Computed values

Calculations on MgRh₂Si₂ in I4/mmm with r2SCAN meta-GGA yield an imaginary part of the dielectric constant due to interband transitions at 3 eV of 9.5 and an imaginary part of the dielectric constant due to interband transitions at 5 eV of 7.8.